Calculated properties

orthorhombic AuGa (Pnma, #62) / optB88-vdW / density of states N(E) averaged over approximately EF ± 0.2 eV: 0.286 states/eV per atom